crystal & symmetry & system & method & remark & result \\
\hline
hcp Ru (10$\bar{1}$2)[1$\bar{2}$10] symmetrical tilt grain boundary containing Co & - & substituting for Ru, 5.84 solute atoms per nm² & LDA + Landauer transport & the same calculation in r2SCAN missed its lab check on pure metals' clean boundaries; what a magnetic solute adds depends strongly on the functional; the functionals differ on the solute's moment; may not be converged & change in specific resistance relative to the clean grain boundary -0.059 fΩ m²; AR 0.480 fΩ m²; mean electron reflection probability 45.5 %; Landauer conductance per unit area 0.9484 ×10¹⁵ S/m² \\
clean (110) facet of Mo & - & full inhibitor layer of pinacolborane (bound by HBpin → BC6H12O2* + ½ H2), 1.54 nm² cell, 2.6 molecules per nm² & r²SCAN+rVV10 & this form may be reached only by further steps & diameter of the largest gap after removing the most weakly bound molecule 5.5 Å; van der Waals surface coverage 0.97; D$_{max}$ of the openings in the layer 0.6 Å; average layer height above the surface, taken at the molecules' uppermost atoms 5.5 Å \\
RhCl3 + O2 + CH3OH thermal ALD of Rh on an Rh(111) substrate, reactants dosed in the order listed & - & doses: 10 Pa for 2 s then 100 Pa for 10 s then 100 Pa for 10 s, with 5 s purges & a mean-field microkinetic model on r²SCAN+rVV10//rev-vdW-DF2 (worse than guessing on published processes) & this model missed its lab check; the slab's lower magnetic state isn't used; unlimited, CVD-like growth from an endless supply of gas, with solid RhO2 favoured & net growth per cycle (GPC) of Rh at 400 °C 0.31 atoms/nm² \\
RuAl (ruthenium monoaluminide) & Pm$\bar{3}$m & brittle cleavage parallel to the (111) crystallographic plane, with a stepped cut in a cell of 4.22 × 7.30 Å & PBEsol on rescaled r²SCAN geometries & not checked against measurements; may be of another magnetic state & Griffith work of fracture after relaxation (both fracture surfaces together, lowest-energy structure identified by r2SCAN) 5.98 J m-2 \\
[Au(C$_6$H$_4$N$_3$)(H$_2$O)](aq) & - & linear, singlet, ligand bound by 1 ring N; ligand, in any protonation state: benzotriazole & ωB97M-V/SMD//B3LYP-D4 with no outer waters & - & highest occupied MO energy -8.515 eV; lowest unoccupied molecular orbital (LUMO) energy (state may be diffuse) 0.772 eV; implicit solvation energy -110.2 kJ/mol; total dipole moment 14.22 D \\
h-boron nitride & P6$_3$/mmc & N-H pair (N$_\text{B}$–H$_\text{i}$), at the measured lattice, charge +1, C3v symmetry, local vibrational mode: the only one, mainly a stretch of N-H & RPBE & - & wave number within the harmonic approximation 2823 cm-1 \\
TaCl$_4$⁺ + NH$_2$⁻ channel in the electron-impact ion-pair dissociation of gas-phase TaCl$_4$(NH$_2$) & - & - & B2GP-PLYP-D3(BJ)//ωB97X-D3(BJ) & not checked against measurements & thermochemical onset at 0 K 10.11 eV \\
the gas-phase ligand exchange In(CH3)3 + SiH2I2 → In(CH3)2I + SiH2ICH3 & - & - & r²SCAN-D4//ωB97X-D3(BJ) & not checked against measurements & enthalpy change of the reaction at 298 K -117.6 kJ/mol \\
gas-phase reaction of PtCl2(CO)2 with (CH3)3CNH2 to form Pt((CH3)3CNH)Cl(CO)2 by proton transfer and HCl elimination & - & - & PBE0-D3(BJ)//ωB97X-D3(BJ) & the same calculation in ωB97M-V missed its lab check on transition metals' reaction enthalpies & enthalpy change of the reaction at 298 K 75.3 kJ/mol \\
VCoB$_3$ & Cmcm & r2SCAN structure, axes c < a < b & PBEsol + Boltzmann transport with a constant mean free path & not checked against measurements & orbital magnetoresistance with the field perpendicular to the current (three-axis average, field × mean free path = 100 T nm) 1.0 %; orbital magnetoresistance with the field perpendicular to the current (three-axis average, field × mean free path = 1000 T nm) 31 %; orbital Δρ$_∥$/ρ$_0$ averaged over three axes at Bℓ = 100 T·nm 0.43 %; orbital Δρ$_∥$/ρ$_0$ averaged over three axes at Bℓ = 1000 T·nm 11 % \\
single gas-phase pair of neutral Fe and Rb atoms & - & lowest electronic state found, relative to the separate atoms & scalar-relativistic CCSD(T) & not checked against measurements & pair potential V(r) at r = 0.8 Å 304.2 eV; pair potential V(r) at r = 0.9 Å 180.4 eV; pair potential V(r) at r = 1 Å 112.1 eV; pair potential V(r) at r = 1.1 Å 71.05 eV; pair potential V(r) at r = 1.2 Å 45.69 eV; pair potential V(r) at r = 1.3 Å 29.73 eV \\
gas-phase dissociative electron attachment e⁻ + CoCl2(SMe2) → CoCl2⁻ + Me2S & - & - & ωB97M-V//ωB97X-D3(BJ) & not checked against measurements & thermochemical onset at 0 K -1.56 eV \\